Computed values

* AgPt9Sn2 (P4/mmm): DFT (r2SCAN) unscreened Drude ħω_p 3.99 eV, smallest eigenvalue of the unscreened plasma frequency tensor 3.15 eV, lowest plasmon energy 23.09 eV, quasi-static Q_LSPR (−ε_1/ε_2) at 633 nm 0.23, percentage of solar radiation absorbed by an opaque slab 37 %, visible light transmittance of a 10 nm film 15 %
* AlInSi2Sr3 (Imm2): DFT (r2SCAN) unscreened Drude ħω_p 2.36 eV, smallest eigenvalue of the unscreened plasma frequency tensor 0.83 eV, lowest plasmon energy 0.69 eV, threshold photon energy ħω_ib for interband absorption 0.67 eV, transparency bandwidth above the plasmon resonance 0.00 eV, percentage of solar radiation absorbed by an opaque slab 59 %
* CuMg7 (P-6m2): DFT (r2SCAN) unscreened Drude ħω_p 6.33 eV, smallest eigenvalue of the unscreened plasma frequency tensor 6.19 eV, lowest plasmon energy 11.15 eV, quasi-static Q_LSPR (−ε_1/ε_2) at 633 nm 2.5, percentage of solar radiation absorbed by an opaque slab 14 %, visible light transmittance of a 10 nm film 21 %
* Ni2Si2Tb (I4/mmm): DFT (r2SCAN) unscreened Drude ħω_p 5.09 eV, smallest eigenvalue of the unscreened plasma frequency tensor 4.60 eV, lowest plasmon energy 16.95 eV, quasi-static Q_LSPR (−ε_1/ε_2) at 633 nm 0.15, percentage of solar radiation absorbed by an opaque slab 43 %, visible light transmittance of a 10 nm film 44 %